Within HSE06//r2SCAN+rVV10, diamond(100)-(2×1), with one H on each dimer atom, after replacing 1.0 H per nm² by Br (1.01 nm² cell) (remark: r2SCAN+rVV10 missed its lab check on level shifts) is found to have an E_VBM − E_vac for the upper half of the slab of -5.34 eV and a conduction band minimum of the slab's upper half relative to vacuum of -0.80 eV.

Within HSE06//r2SCAN+rVV10, AlN(0001) with 0.75 ML F (relative to top-layer Al) and 4.0 HF nm⁻² adsorbed (cell area 1.00 nm²) (remark: a rebuilt layer, which a real surface needn't reach; the polar slab has an unscreened field) is found to have an E_VBM − E_vac for the upper half of the slab of -8.44 eV.

hydroxylated α-Al2O3(1-102), with 4.1 terminal OH and 4.1 bridging OH per nm², after adsorbing 1.6 HF per nm² (cell area 1.22 nm²) was studied in HSE06//r2SCAN+rVV10 (remark: the starting surface has a lower form), where its E_VBM − E_vac for the upper half of the slab equals -7.42 eV and its conduction band minimum of the slab's upper half relative to vacuum equals -1.11 eV.

18.6 F/nm² adsorbed on the initially bare 4H-SiC (11-20) surface (cell area 1.07 nm²) was studied in r2SCAN+rVV10 (remark: a rebuilt layer, which a real surface needn't reach; this method missed its lab check on level shifts), where its E_VBM − E_vac for the upper half of the slab equals -7.06 eV and its conduction band minimum of the slab's upper half relative to vacuum equals -5.30 eV.